Task: estimate the r2SCAN+U result for Ca2Ta2VO8 [#15].
Answer: conduction-band effective mass at 14° from the c axis 2.6 m_e, mn* at 14° to the bc-plane normal 7.6 m_e and electron effective mass along b 20 m_e

Q: What does r2SCAN+rVV10 give for Cs2AuH [#63]?
A: The valence-band separation Ev1 − Ev2 is 1.65 eV.

Q: What does r2SCAN give for Sr2Rh4Bi3Sb [#115]?
A: The DOS(EF) is 0.53 per eV per atom.

Task: estimate the r2SCAN result for SrCu9Si2 [I41/amd].
Answer: number of electrons in occupied 3d states per Cu atom 9.8, barycentre of the filled part of the Cu 3d band referenced to the Fermi energy -3.24 eV, number of electrons in occupied 3p states per Si atom 3.6 and barycentre of the filled part of the Si 3p band referenced to the Fermi energy -4.00 eV

Q: What does r2SCAN+rVV10 give for CsMg4P3 [#123]?
A: The average volume per atom is 25 Å³/atom.

Task: estimate the r2SCAN result for SrCu2GaAl2 [Cmcm].
Answer: imaginary part of the interband dielectric function at 0.5 eV 29, imaginary part of the interband dielectric function at 0.75 eV 24, imaginary part of the interband dielectric function at 1 eV 21, imaginary part of the interband dielectric function at 1.25 eV 35, imaginary part of the interband dielectric function at 1.5 eV 35 and imaginary part of the interband dielectric function at 2 eV 29

Task: estimate the r2SCAN result for BaY4Ag5 [P4/mmm].
Answer: 5d-projected local density of states at the Fermi level per eV per barium atom 0.97, 4d-projected local density of states at the Fermi level per eV per yttrium atom 0.92 and 4d-projected local density of states at the Fermi level per eV per silver atom 0.056

Task: estimate the r2SCAN result for ScRh3Zn2 [#164].
Answer: average volume per atom 14 Å³/atom

Q: What does r2SCAN give for W10Si3B3 [Fmm2]?
A: The shear elastic modulus is 138 GPa, the modulus of elasticity is 360 GPa, the Poisson's ratio σ is 0.30, the D_calc is 15.5 g/cm³, the incompressibility K is 305 GPa and the universal anisotropy index A^U is 0.21.

Q: What does r2SCAN give for Ba2IrZn [Amm2]?
A: The Vzz(Zn) is -8.68 ×10²¹ V/m², the Zn-site field-gradient asymmetry parameter is 0.36, the absolute value of eQV_zz/h at the zinc nucleus is 25.6 MHz and the highest zero-field quadrupole resonance frequency of the Zn nuclei is 7.50 MHz.

Q: What does r2SCAN give for LaNiHf2N4 [#63]?
A: The mean atoms-in-molecules (AIM) charge on La is 1.81 e, the mean atoms-in-molecules (AIM) charge on Ni is 0.50 e, the mean atoms-in-molecules (AIM) charge on Hf is 2.33 e and the mean atoms-in-molecules (AIM) charge on N is -1.74 e.

Task: estimate the r2SCAN result for Ca2HoTaO6 [#14] (remark: 4f levels left out).
Answer: E_hull 0.0 meV/atom, D_calc 6.68 g/cm³ and spin-orbit-corrected formation energy per atom -3.482 eV/atom

Task: estimate the r2SCAN result for Ta3PdCu [I4mm].
Answer: ρ × λ (worst axis) 38.6 ×10⁻¹⁶ Ω m²

Q: What does r2SCAN give for TaVPd14 [#123]?
A: The net magnetization is 0.0 Bohr magnetons per atom.

Q: What does r2SCAN give for Sr3Ca2Mg4 [#164]?
A: The mean atoms-in-molecules (AIM) basin volume for Sr is 26.7 Å3, the mean atoms-in-molecules (AIM) basin volume for Ca is 21.3 Å3 and the mean atoms-in-molecules (AIM) basin volume for Mg is 51.1 Å3.

Task: estimate the HSE06 result for C2H4N3O4PZn [Pca21].
Answer: computed min. direct gap 6.83 eV and computed electronic band gap Eg with SOC included 6.83 eV